Calculated properties

Crystal; System; Method; Remark; Result
reaction Ir(CH2CHCHCH2)(Cp)* → Ir(cyclo[CCHCHCHCH])(CH2CHCHCH2)* + H* on Ir(111) precovered with 1.9 (Cp) per nm²; surface cell area 1.61 nm²; harmonic transition-state theory on r²SCAN+rVV10//rev-vdW-DF2; "the same calculation in rev-vdW-DF2 missed its lab check on clean surfaces' barriers; the layer has a lower arrangement that the search missed; may be too fast, as any rise to the separated fragments isn't counted"; "decadic logarithm of the forward rate coefficient in s⁻¹ at 200 °C 12.0; decadic logarithm of the forward rate coefficient in s⁻¹ at 300 °C 12.1; decadic logarithm of the forward rate coefficient in s⁻¹ at 400 °C 12.3"
(110) face of bare tantalum; ordered monolayer of the thiol C11H24OS (R-SH → RS* + ½ H2, R = 11-hydroxyundecyl), molecular coverage 4.35 nm⁻², 1 per periodic cell; rev-vdW-DF2; this kind of calculation missed its lab check; z_max(molecules) − z_max(uncoated surface), excluding H atoms 14.0 Å
Hf(NH₂)F* → Hf(NH₂)* + F* on Hf/N-terminated HfN(100); -; rev-vdW-DF2; this method puts whole depositions too far uphill; ΔE_rxn (species adsorbed separately) 1.02 eV
H-occupied O vacancy in amorphous Sn-Zn oxide with Sn:Zn = 1:2; avg. over sites; HSE; "a learned potential made the glass; not checked against measurements; leaves out levels buried in the valence band, so may be too shallow; some of its traps are shallow in r2SCAN, and may ionise in a larger cell"; position of the filled Kohn-Sham defect state relative to the CBM, q = -1 -1.03 eV
ferroelectric LiNbO₃; scandium substitutional on lithium (Sc_Li); r²SCAN; -; "nearest-neighbour Sc–O distance, charge state +2 2.05 Å; distance of the Sc atom from the lattice site, charge +2 0.04 Å"
amorphous In-Ga-Zn oxide (In:Ga:Zn = 5:1:6); "Zn atom (bonded to 4 O; 2.65 Å from the defect) at an O vacancy with one H 2.1 Å away (charge -1; as H on metal; the missing O was bonded to 2 In and 2 Zn; the metals nearest to the vacant site are In at 1.4 Å, Zn at 2.2 Å, Zn at 2.6 Å, Zn at 2.7 Å and In at 2.7 Å)"; HSE06 on r²SCAN geometries; "such values missed their lab check; a learned potential made the glass; the structure isn't a minimum in HSE06; it may ionize in a larger cell; metals trap two of the electrons, and in HSE06 such forms are almost never as stable as charge +1"; ⁶⁷Zn NMR quadrupolar coupling parameter C_Q 21.1 MHz
4H-SiC(0001̄) slab whose top C atoms each carry one H, after adsorbing 3.1 HCl per nm²; removal of one surface atom as SiCl3(g), 0.98 nm² surface cell; rev-vdW-DF2//r²SCAN+rVV10; "not checked against measurements; a rebuilt layer, which a real surface needn't reach; an upper bound; on the hexagonally stacked one of this polytype's two terraces"; minimum removal energy over the sites sampled, any ligands coming from the surface 3.55 eV
hydroxylated α-Al2O3(0001), with 15.3 bridging OH per nm²; "C atom (in C4H10AlO4; bonded to H, O and 2 C) of the adsorbed product of the step O-AlMe(OiPr)* + O3 → O-Al(OiPr)(OOOMe)* (earlier: AlMe2(OiPr) monomer binds at O-H and loses Me as CH4), coverage 0.73 per nm²"; PBEsol ΔSCF on r²SCAN+rVV10 geometries; "its lab check passed, but had no case like this; the product may have lower forms"; binding energy E_b of the carbon 1s level with respect to the vacuum level of the surface without adsorbates (calibrated to one measured line) 290.23 eV